Relaxed structures from a DFT study of these cases:
- N on O's site with added H near the interface of amorphous HfO2 on amorphous InGaZn4O7
- N on O's site near the interface of amorphous HfO2 on amorphous InGaZn4O7

They can include metastable forms and reference structures, such as a clean host or a free molecule. Learned potentials proposed many of the starting structures, and made any amorphous part.

A periodic cell (Ga11HHf40In11NO156Zn44, charge +5, net moment 1 μB), relaxed in r2SCAN:
264
Lattice="11 0 0 0 11 0 0 0 26.5684" pbc="T T T"
O 4.395 8.634 0.139
O 10.899 7.167 0.577
O 2.936 6.509 0.666
In 1.55 2.54 0.815
O 9.703 9.555 0.871
O 6.7 8.987 1.025
Zn 0.189 10.815 1.038
Zn 7.311 7.123 1.169
O 6.172 5.54 1.318
Zn 5.946 1.829 1.442
O 1.329 4.483 1.477
Zn 2.877 8.382 1.499
O 1.871 9.98 1.545
O 5.226 10.989 1.525
In 7.984 10.543 1.616
O 10.904 1.614 1.977
Zn 4.415 6.015 1.981
Zn 3.352 0.076 2.118
O 7.829 1.498 2.241
Zn 10.14 7.969 2.213
O 2.687 1.871 2.441
O 5.433 3.237 2.627
Ga 9.338 2.396 2.738
O 8.907 4.159 2.674
Zn 6.944 4.376 2.715
Zn 5.498 9.195 2.683
O 8.393 7.287 2.799
O 4.26 7.777 2.891
Zn 1.458 5.158 3.244
O 3.453 5.4 3.611
O 0.098 6.49 3.646
O 7.074 10.01 3.618
Zn 1.008 1.83 3.673
In 3.741 3.223 3.764
O 10.269 9.161 3.917
O 4.073 10.498 3.941
In 9.043 5.731 4.141
Zn 5.811 0.287 4.436
O 1.719 3.5 4.441
O 9.966 1.867 4.479
O 2.205 8.319 4.547
Zn 8.224 8.742 4.55
O 7.09 4.88 4.637
Ga 3.627 7.005 4.635
Zn 10.169 10.941 4.691
Ga 0.418 7.931 4.759
O 1.322 0.297 5.038
O 5.021 2.053 5.058
Ga 2.769 10.006 5.097
Zn 6.38 3.351 5.476
O 8.268 7.188 5.703
O 5.063 7.359 5.734
Zn 1.035 4.663 5.923
O 10.04 4.945 5.876
Zn 9.564 3.048 6.077
Zn 6.531 6.123 6.133
O 8.909 10.358 6.073
O 2.398 6.048 6.257
O 6.009 10.848 6.424
Ga 1.204 1.347 6.593
O 0.102 7.883 6.563
O 7.767 2.403 6.735
Zn 5.384 8.97 6.747
Zn 4.694 1.336 6.82
O 3.322 9.483 6.815
Ga 7.72 0.485 6.909
O 0.452 2.968 6.929
O 5.356 4.449 6.907
Zn 10.235 9.52 7.322
O 2.861 1.127 7.378
In 9.463 6.53 7.352
Zn 3.705 5.236 7.477
Zn 1.983 7.615 7.515
O 0.148 0.247 7.658
O 7.596 5.515 8.039
In 6.611 3.616 8.428
O 6.375 8.309 8.387
Ga 2.656 10.434 8.35
O 5.188 2.017 8.62
O 7.726 0.25 8.72
Zn 0.6 3.832 8.729
O 9.46 8.364 8.741
O 10.684 5.536 8.765
O 3.494 6.853 8.815
O 1.498 9.054 8.803
O 2.578 4.086 8.943
Zn 3.286 2.303 9.253
Ga 0.212 0.867 9.393
Zn 4.626 8.312 9.405
Zn 5.804 0.439 9.528
O 4.2 10.214 9.505
In 6.687 6.428 9.692
In 7.79 9.309 9.738
O 2.032 0.762 9.789
O 10.605 2.519 9.806
O 5.293 4.849 10.141
In 0.003 8.88 10.29
Zn 8.321 1.29 10.428
O 7.344 3.022 10.441
In 3.214 5.536 10.424
O 10.081 10.852 10.391
Ga 10.291 5.877 10.504
O 8.419 6.065 10.911
O 5.922 7.995 10.915
O 6.935 10.906 11.037
O 0.554 7.054 11.142
O 4.024 1.872 11.314
Zn 5.508 3.238 11.311
In 3.263 10.804 11.343
O 8.958 8.831 11.496
Zn 8.421 4.182 11.603
O 10.422 4.45 11.708
Zn 10.713 2.504 11.756
O 1.495 9.743 11.798
O 2.297 4.533 12.078
O 3.63 6.886 12.171
Zn 2.558 2.641 12.325
Zn 9.443 10.546 12.278
O 9.057 1.493 12.472
Zn 8.33 7.352 12.52
Zn 1.968 7.976 12.476
Ga 5.084 7.955 12.636
O 4.606 9.847 12.738
Zn 6.501 10.479 12.806
O 0.956 1.652 12.97
Zn 0.543 5.301 13.081
O 5.169 3.971 13.212
Zn 3.498 5.281 13.434
O 6.561 7.044 13.395
O 8.205 4.052 13.539
Zn 1.089 10.63 13.664
O 6.059 1.095 13.905
Zn 6.577 5.129 13.856
O 9.524 6.609 13.873
O 1.294 6.876 13.951
O 10.217 9.887 13.982
Ga 8.623 2.338 14.095
O 2.932 2.61 14.324
O 2.339 9.261 14.308
O 7.306 9.544 14.273
Zn 10.73 8.001 14.435
O 10.887 4.053 14.584
Hf 4.848 2.585 14.71
O 4.604 8.038 14.794
Zn 4.077 9.987 14.819
N 6.934 1.702 14.86
Hf 1 2.4 15.022
Hf 9.325 5.199 15.306
O 3.136 5.571 15.259
O 9.739 1.585 15.421
Hf 8.859 10.258 15.428
O 1.246 0.481 15.533
Hf 2.566 7.572 15.538
Hf 6.64 7.824 15.474
O 7.303 5.83 15.555
O 7.274 0.832 15.99
O 4.439 0.776 16.074
O 8.59 8.308 16.09
O 8.265 3.708 16.235
O 5.072 3.88 16.159
O 0.688 8.152 16.256
H 3.594 0.889 16.567
O 1.807 3.265 16.716
O 5.948 9.347 16.837
O 3.031 9.216 16.95
O 10.113 10.035 16.94
Hf 3.311 4.734 17.088
O 9.826 5.992 17.061
O 5.716 6.79 17.077
Hf 1.282 10.327 17.172
Hf 8.876 2.167 17.406
Hf 6.656 4.858 17.395
O 3.059 6.701 17.547
Hf 10.158 7.935 17.579
Hf 5.899 0.229 17.658
Hf 4.594 8.143 18.013
O 2.163 0.846 18.114
O 10.231 3.529 18.217
O 10.482 1.045 18.264
O 7.778 0.454 18.426
O 7.333 3.075 18.406
O 4.843 4.562 18.497
Hf 1.002 2.417 18.561
O 7.71 5.962 18.779
O 8.765 8.687 18.908
O 0.424 9.312 18.853
O 4.822 10.065 18.908
O 5.23 1.642 19.143
O 2.284 4.143 19.101
O 0.154 6.639 19.2
Hf 9.525 5.182 19.271
Hf 9.482 10.598 19.48
O 5.538 7.579 19.777
Hf 4.197 3.487 20.092
Hf 7.186 2.177 20.328
Hf 7.62 7.751 20.278
Hf 1.598 5.687 20.355
Hf 4.381 0.153 20.513
O 0.628 2.189 20.536
O 8.572 3.802 20.533
O 8.975 1.261 20.581
O 2.655 7.526 20.626
O 2.428 10.542 20.617
Hf 1.206 8.989 20.668
O 10.844 4.729 20.889
O 3.354 1.885 21.042
O 8.916 6.495 21.018
O 5.88 3.562 21.118
O 10.84 10.492 21.084
O 8.336 9.613 21.201
O 6.215 0.597 21.322
O 3.447 4.982 21.301
Hf 9.945 2.812 21.626
Hf 4.656 7.464 21.667
O 4.685 9.561 21.809
Hf 1.602 0.986 21.874
O 10.966 7.967 22.068
O 6.671 8.086 22.143
O 1.333 5.881 22.448
O 7.811 2.552 22.643
O 5.756 5.962 22.586
Hf 10.058 5.99 22.634
Hf 6.556 10.12 22.667
Hf 9.87 9.877 22.841
O 1.648 3.117 22.9
O 1.597 9.655 22.915
O 10.82 1.21 22.979
Hf 6.529 4.144 23.016
O 10.222 3.982 23.293
Hf 2.845 4.573 23.254
O 3.556 7.356 23.369
Hf 1.509 7.67 23.544
O 8.271 10.898 23.535
O 4.606 3.528 23.643
O 8.202 5.514 23.554
O 2.576 0.902 23.679
O 8.867 8.211 23.72
Hf 7.046 7.167 24.087
O 5.711 0.643 24.185
O 6.033 8.963 24.478
Hf 0.415 2.524 24.557
O 10.9 6.744 24.553
Hf 7.721 1.497 24.668
O 10.777 9.702 24.716
Hf 4.089 1.894 24.854
O 2.386 5.746 24.87
Hf 1.86 10.459 24.921
O 7.149 3.564 24.989
Zn 9.075 4.151 25.017
O 9.491 2.095 25.186
O 5.575 6.121 25.227
O 2.147 8.474 25.303
O 2.37 2.982 25.456
Hf 3.891 7.177 25.49
Hf 9.818 8.174 25.684
O 3.648 0.069 25.814
O 10.928 4.147 25.804
O 8.077 7.207 25.947
O 0.86 0.913 25.994
Hf 5.521 10.204 26.059
O 7.274 0.338 26.29
Zn 5.887 4.413 26.28
O 5.093 2.606 26.414
Hf 1.052 5.691 26.469

A periodic cell (Ga11HHf40In11NO156Zn44, charge +6), relaxed in r2SCAN:
264
Lattice="11 0 0 0 11 0 0 0 26.5684" pbc="T T T"
O 4.395 8.643 0.162
O 10.907 7.176 0.576
O 2.942 6.518 0.671
In 1.538 2.545 0.822
O 9.711 9.56 0.864
O 6.721 8.985 1.007
Zn 0.193 10.82 1.028
Zn 7.325 7.136 1.153
O 6.182 5.559 1.321
Zn 5.946 1.833 1.448
O 5.217 0.011 1.53
O 1.326 4.49 1.478
Zn 2.88 8.388 1.515
O 1.873 9.987 1.56
In 7.986 10.539 1.614
O 10.895 1.615 1.979
Zn 4.413 6.021 1.984
Zn 3.36 0.082 2.126
Zn 10.136 7.976 2.205
O 7.815 1.491 2.259
O 2.681 1.877 2.444
O 5.43 3.271 2.606
Zn 5.524 9.166 2.639
Ga 9.327 2.389 2.745
O 8.895 4.157 2.674
Zn 6.944 4.397 2.719
O 8.394 7.281 2.804
O 4.259 7.783 2.903
Zn 1.466 5.158 3.244
O 3.461 5.399 3.613
O 0.103 6.487 3.642
O 7.073 9.993 3.613
Zn 1.004 1.832 3.675
In 3.739 3.223 3.765
O 10.258 9.154 3.917
O 4.053 10.513 3.948
In 9.063 5.73 4.133
Zn 5.803 0.262 4.419
O 1.717 3.503 4.442
O 9.961 1.866 4.483
O 2.203 8.319 4.547
O 7.097 4.865 4.635
Ga 3.623 7.001 4.647
Zn 8.22 8.743 4.56
Zn 10.168 10.937 4.697
Ga 0.419 7.931 4.752
O 1.304 0.293 5.038
O 5.028 2.052 5.04
Ga 2.76 10.008 5.101
Zn 6.4 3.321 5.478
O 8.234 7.17 5.699
O 5.072 7.348 5.737
Zn 1.035 4.668 5.921
O 10.035 4.95 5.876
Zn 9.57 3.047 6.085
Zn 6.528 6.101 6.143
O 8.897 10.335 6.066
O 2.401 6.057 6.251
O 6.006 10.842 6.412
Ga 1.194 1.35 6.59
O 0.085 7.877 6.554
O 7.769 2.397 6.732
Zn 5.381 8.964 6.747
Zn 4.687 1.319 6.799
O 3.319 9.473 6.815
Ga 7.716 0.475 6.903
O 0.455 2.978 6.926
O 5.369 4.478 6.886
Zn 10.243 9.523 7.331
O 2.856 1.12 7.363
In 9.462 6.531 7.357
Zn 3.704 5.245 7.48
Zn 1.979 7.622 7.512
O 0.112 0.271 7.647
O 7.59 5.519 8.027
Ga 2.658 10.435 8.347
In 6.61 3.619 8.431
O 6.374 8.306 8.386
O 5.183 2.026 8.592
O 7.717 0.25 8.716
Zn 0.606 3.838 8.729
O 9.453 8.365 8.738
O 10.688 5.54 8.763
O 3.485 6.865 8.812
O 1.469 9.072 8.777
O 2.589 4.094 8.927
Zn 3.285 2.306 9.242
Ga 0.208 0.874 9.387
Zn 4.627 8.318 9.408
Zn 5.8 0.454 9.52
O 4.199 10.22 9.499
In 6.689 6.437 9.692
In 7.784 9.315 9.739
O 2.031 0.764 9.776
O 10.612 2.529 9.806
O 5.296 4.853 10.12
In 10.996 8.888 10.29
Zn 8.324 1.294 10.426
O 7.344 3.025 10.433
In 3.213 5.544 10.42
O 10.073 10.864 10.387
Ga 10.295 5.882 10.501
O 8.421 6.07 10.902
O 5.923 8.005 10.917
O 6.927 10.925 11.036
O 0.555 7.063 11.137
O 4.024 1.881 11.297
Zn 5.508 3.248 11.307
In 3.264 10.811 11.339
O 8.955 8.843 11.495
Zn 8.422 4.186 11.596
O 10.421 4.456 11.705
Zn 10.718 2.51 11.753
O 1.496 9.748 11.788
O 2.296 4.539 12.068
O 3.632 6.891 12.164
Zn 2.558 2.648 12.311
Zn 9.447 10.556 12.278
O 9.062 1.503 12.477
Zn 8.336 7.356 12.514
Zn 1.967 7.981 12.471
Ga 5.082 7.962 12.641
O 4.606 9.858 12.737
Zn 6.504 10.474 12.799
O 0.963 1.655 12.965
Zn 0.533 5.306 13.081
O 5.171 3.977 13.205
Zn 3.489 5.292 13.427
O 6.569 7.054 13.393
O 8.198 4.062 13.53
Zn 1.095 10.634 13.656
Zn 6.576 5.141 13.85
O 6.068 1.094 13.919
O 9.534 6.61 13.863
O 1.302 6.873 13.947
O 10.226 9.887 13.977
Ga 8.647 2.363 14.098
O 2.935 2.622 14.314
O 2.339 9.26 14.298
O 7.311 9.559 14.271
Zn 10.739 8.002 14.432
O 10.871 4.04 14.576
Hf 4.841 2.602 14.705
N 6.948 1.683 14.846
O 4.61 8.044 14.782
Zn 4.074 9.991 14.82
Hf 1.004 2.402 15.019
Hf 9.324 5.209 15.305
O 3.144 5.575 15.256
O 9.737 1.575 15.422
Hf 8.877 10.262 15.424
O 1.251 0.484 15.526
Hf 2.57 7.576 15.534
Hf 6.645 7.832 15.472
O 7.306 5.835 15.553
O 7.267 0.838 15.968
O 4.444 0.788 16.068
O 8.599 8.312 16.08
O 8.272 3.702 16.217
O 5.075 3.881 16.152
O 0.694 8.155 16.253
H 3.599 0.902 16.563
O 1.809 3.274 16.71
O 5.951 9.352 16.833
O 3.039 9.225 16.938
O 10.12 10.04 16.943
Hf 3.313 4.743 17.087
O 9.826 5.995 17.061
O 5.717 6.798 17.072
Hf 1.29 10.335 17.171
Hf 8.887 2.178 17.407
Hf 6.661 4.87 17.394
O 3.061 6.709 17.545
Hf 10.167 7.938 17.579
Hf 5.9 0.232 17.653
Hf 4.596 8.149 18.012
O 2.173 0.858 18.106
O 10.236 3.536 18.218
O 10.495 1.051 18.262
O 7.786 0.464 18.409
O 7.342 3.088 18.4
O 4.851 4.569 18.488
Hf 1.012 2.426 18.559
O 7.712 5.97 18.778
O 8.772 8.693 18.905
O 0.434 9.319 18.853
O 4.827 10.072 18.906
O 5.242 1.649 19.14
O 2.29 4.152 19.098
O 0.154 6.645 19.195
Hf 9.527 5.189 19.272
Hf 9.491 10.604 19.473
O 5.545 7.587 19.775
Hf 4.203 3.501 20.087
Hf 7.19 2.182 20.316
Hf 1.602 5.702 20.346
Hf 7.625 7.761 20.277
Hf 4.389 0.165 20.51
O 0.635 2.205 20.537
O 8.572 3.809 20.534
O 8.979 1.268 20.573
O 2.661 7.54 20.616
O 2.434 10.563 20.609
Hf 1.219 9.006 20.668
O 10.848 4.74 20.887
O 3.362 1.9 21.037
O 8.917 6.502 21.023
O 5.887 3.565 21.115
O 10.845 10.505 21.083
O 8.341 9.619 21.2
O 6.222 0.605 21.324
O 3.464 5.009 21.288
Hf 9.948 2.818 21.623
Hf 4.661 7.471 21.663
O 4.685 9.57 21.809
Hf 1.612 1.003 21.868
O 10.972 7.982 22.066
O 6.672 8.095 22.144
O 1.34 5.899 22.44
O 5.768 5.967 22.588
Hf 10.071 5.999 22.629
O 7.826 2.557 22.654
Hf 6.552 10.126 22.671
Hf 9.867 9.875 22.83
O 1.677 3.145 22.913
O 1.623 9.666 22.905
O 10.835 1.231 22.98
Hf 6.532 4.146 23.006
Hf 2.871 4.61 23.243
O 10.24 3.992 23.288
O 3.559 7.343 23.364
Hf 1.514 7.685 23.542
O 8.275 10.896 23.541
O 4.616 3.538 23.647
O 8.209 5.503 23.561
O 2.588 0.922 23.675
O 8.87 8.208 23.712
Hf 7.051 7.17 24.087
O 5.719 0.656 24.189
O 6.028 8.963 24.487
Hf 0.437 2.544 24.551
O 10.912 6.75 24.551
Hf 7.725 1.494 24.667
O 10.793 9.693 24.698
Hf 4.091 1.903 24.853
O 2.398 5.752 24.877
Hf 1.867 10.471 24.908
O 7.149 3.566 24.996
Zn 9.08 4.154 24.999
O 9.494 2.126 25.183
O 5.58 6.132 25.235
O 2.167 8.49 25.298
O 2.381 2.976 25.48
Hf 3.894 7.191 25.493
Hf 9.824 8.174 25.678
O 3.654 0.079 25.811
O 10.936 4.156 25.8
O 8.098 7.178 25.931
O 0.856 0.915 25.986
Hf 5.529 10.208 26.078
O 7.28 0.352 26.296
Zn 5.899 4.437 26.277
O 5.12 2.634 26.419
Hf 1.059 5.698 26.469

A periodic cell (Ga11HHf40In11NO156Zn44, charge +6), relaxed in HSE06:
264
Lattice="11 0 0 0 11 0 0 0 26.5684" pbc="T T T"
O 4.452 8.64 0.038
O 2.982 6.527 0.587
O 10.96 7.203 0.587
In 1.427 2.68 0.788
O 6.787 9.038 0.919
O 9.722 9.581 0.925
Zn 0.127 10.914 1.023
Zn 7.33 7.167 1.122
O 1.917 10.086 1.072
O 6.154 5.608 1.269
Zn 2.882 8.449 1.29
Zn 5.861 1.868 1.443
O 5.171 0.04 1.488
O 1.371 4.593 1.453
In 7.978 10.583 1.59
Zn 4.382 6.003 1.928
Zn 3.3 0.161 2.041
O 10.84 1.668 1.969
Zn 10.15 7.974 2.225
O 7.765 1.505 2.259
O 2.582 1.944 2.386
Zn 5.534 9.252 2.48
O 5.33 3.326 2.571
O 8.877 4.171 2.617
Ga 9.266 2.411 2.727
Zn 6.897 4.411 2.651
O 8.408 7.271 2.802
O 4.239 7.881 2.757
Zn 1.448 5.2 3.259
O 3.424 5.504 3.624
O 7.029 10.002 3.597
Zn 0.952 1.889 3.675
In 3.69 3.238 3.733
O 0.073 6.5 3.692
O 3.915 10.588 3.914
O 10.253 9.163 3.959
In 9.041 5.688 4.098
Zn 5.702 0.241 4.394
Ga 3.652 7.205 4.404
Zn 8.181 8.655 4.386
O 9.913 1.893 4.454
O 1.7 3.542 4.455
O 7.081 4.871 4.573
O 2.159 8.36 4.575
Zn 10.105 10.962 4.681
Ga 0.382 7.923 4.818
O 4.969 2.087 5.046
O 1.249 0.344 5.056
Ga 2.694 10.068 5.126
Zn 6.332 3.377 5.458
O 8.194 7.194 5.693
O 4.867 7.305 5.802
O 9.957 4.912 5.874
Zn 0.961 4.578 6
Zn 6.509 6.165 5.95
Zn 9.476 3.015 6.063
O 8.904 10.492 6.125
O 5.938 10.833 6.395
O 2.152 5.976 6.521
Ga 1.171 1.315 6.642
O 10.984 7.888 6.603
Zn 4.632 1.328 6.793
O 7.682 2.411 6.759
Zn 5.266 8.98 6.825
O 3.276 9.582 6.838
Ga 7.61 0.504 6.902
O 5.431 4.588 6.88
O 0.322 2.877 6.995
Zn 3.936 5.743 7.139
In 9.372 6.484 7.318
Zn 10.076 9.509 7.305
O 2.825 1.163 7.433
O 0.34 0.038 7.739
Zn 1.707 7.42 7.728
O 7.668 5.466 8.214
In 6.564 3.653 8.43
O 6.282 8.279 8.444
Ga 2.556 10.379 8.395
O 5.181 2.038 8.598
O 7.649 0.195 8.712
O 10.679 5.586 8.744
Zn 0.451 3.783 8.793
O 9.35 8.348 8.755
O 3.596 6.795 8.869
O 1.559 8.883 9.022
Zn 3.263 2.251 9.211
O 2.309 3.876 9.322
Ga 0.224 0.794 9.417
Zn 4.575 8.319 9.536
Zn 5.774 0.488 9.587
O 4.176 10.219 9.564
In 6.65 6.43 9.732
O 2.006 0.697 9.832
O 10.361 2.352 9.784
In 7.677 9.298 9.782
Zn 8.426 1.333 10.193
O 5.364 4.776 10.193
In 3.313 5.37 10.346
In 10.847 8.815 10.253
O 7.38 2.981 10.441
Ga 10.169 5.881 10.446
O 10.093 10.774 10.4
O 8.361 6.065 10.984
O 6.013 8.055 11.011
O 6.997 0.005 11.098
O 0.386 7.048 11.241
O 4.071 1.836 11.329
Zn 5.602 3.129 11.376
In 3.269 10.86 11.385
O 8.876 8.794 11.486
Zn 8.41 4.167 11.577
O 10.416 4.417 11.577
Zn 10.767 2.496 11.711
O 3.709 6.966 12.012
O 1.594 9.825 12.009
O 2.414 4.622 12.143
Zn 2.032 7.985 12.125
Zn 9.363 10.52 12.223
Zn 2.713 2.739 12.366
O 9.218 1.436 12.641
Zn 8.256 7.337 12.577
Ga 5.103 7.983 12.698
Zn 0.611 5.42 12.828
Zn 6.466 10.524 12.832
O 1.054 1.803 12.932
O 4.58 9.908 12.852
O 5.428 3.587 13.321
Zn 3.244 5.679 13.508
O 6.462 6.859 13.505
O 8.293 4.109 13.556
Zn 1.014 10.812 13.7
O 1.625 7.072 13.787
O 10.272 9.712 13.822
O 9.545 6.642 13.927
Zn 6.547 4.976 13.962
Ga 8.727 2.418 14.05
O 7.251 9.276 14.136
O 6.28 0.949 14.334
Zn 10.969 7.906 14.252
O 3.017 2.555 14.393
O 0.164 4.401 14.438
O 4.487 8.072 14.757
Zn 4.031 10.026 14.872
Hf 4.875 2.564 14.952
Hf 1.094 2.685 14.978
O 2.091 9.736 15.016
N 7.33 1.417 15.074
Hf 9.431 5.179 15.271
Hf 8.908 9.721 15.26
O 3.091 5.625 15.368
O 0.612 0.859 15.515
Hf 6.541 7.704 15.483
O 9.513 2.909 15.672
O 7.348 5.45 15.73
Hf 2.556 7.597 15.744
O 7.969 0.457 15.832
O 6.787 2.192 16.058
O 8.459 8.007 16.148
O 4.374 0.757 16.203
O 0.61 7.681 16.178
O 4.951 3.96 16.29
O 1.78 3.384 16.746
O 10.232 9.763 16.695
H 3.547 0.848 16.769
O 5.939 9.37 16.762
Hf 1.231 10.386 16.914
O 9.744 5.794 17.147
O 5.636 6.818 17.058
Hf 3.272 4.77 17.194
O 2.984 9.128 17.191
Hf 8.981 2.147 17.503
Hf 5.963 0.276 17.642
Hf 6.54 5.028 17.644
Hf 10.212 7.799 17.634
O 3.07 6.71 17.669
O 2.214 0.861 17.831
Hf 4.608 8.233 18.079
O 10.501 0.916 18.155
O 7.643 3.419 18.312
O 10.312 3.434 18.336
O 7.789 0.626 18.482
Hf 1.063 2.358 18.521
O 4.814 4.656 18.646
O 0.479 9.301 18.707
O 7.701 6.122 18.886
O 8.814 8.745 18.871
O 4.944 10.14 18.884
O 5.311 1.707 19.135
O 2.324 4.059 19.128
O 0.186 6.642 19.194
Hf 9.486 5.126 19.321
Hf 9.519 10.598 19.564
O 5.602 7.675 19.786
Hf 4.213 3.437 20.18
Hf 7.707 7.798 20.3
Hf 7.274 2.201 20.448
Hf 1.669 5.646 20.394
Hf 4.476 0.144 20.542
O 0.761 2.028 20.46
Hf 1.244 8.933 20.505
O 9.104 1.326 20.567
O 8.655 3.808 20.642
O 2.717 7.494 20.648
O 2.521 10.454 20.581
O 10.926 4.694 20.834
O 9.024 6.521 20.998
O 10.939 10.438 21.035
O 3.449 1.794 21.15
O 5.945 3.631 21.074
O 8.434 9.662 21.189
O 6.325 0.589 21.288
O 3.397 4.861 21.365
Hf 10.186 2.821 21.593
Hf 4.74 7.517 21.682
O 4.785 9.612 21.83
Hf 1.661 0.839 21.926
O 0.075 7.972 22.017
O 6.768 8.119 22.143
O 1.362 5.854 22.462
O 5.78 6 22.513
O 7.702 2.52 22.616
O 1.494 3.046 22.722
Hf 10.104 6.02 22.655
Hf 6.671 10.142 22.694
O 10.811 1.154 22.913
Hf 10.029 9.907 22.895
Hf 6.544 4.194 23.015
O 1.531 9.753 22.993
O 10.229 4.003 23.276
Hf 2.761 4.418 23.332
O 3.638 7.538 23.362
O 8.236 5.548 23.495
Hf 1.599 7.7 23.495
O 8.37 10.911 23.536
O 4.626 3.521 23.566
O 8.997 8.234 23.703
O 2.446 0.954 23.81
O 5.782 0.669 24.131
Hf 7.156 7.2 24.102
Hf 0.464 2.466 24.495
O 10.975 6.777 24.55
O 6.171 9.004 24.462
Hf 7.759 1.529 24.627
Hf 4.146 1.893 24.815
O 2.449 5.821 24.783
O 10.791 9.809 24.834
O 7.214 3.6 24.967
Zn 9.15 4.139 25.023
O 9.546 2.114 25.137
O 5.652 6.127 25.139
Hf 1.904 10.456 25.141
O 2.438 3.151 25.2
O 2.139 8.432 25.304
Hf 3.972 7.181 25.413
Hf 9.882 8.204 25.708
O 3.759 0.089 25.751
O 0.045 4.126 25.791
O 8.189 7.167 25.909
O 0.921 1.068 26.045
Hf 5.622 10.217 26.067
O 7.317 0.42 26.268
Zn 5.932 4.442 26.256
O 5.088 2.662 26.356
Hf 1.113 5.767 26.396
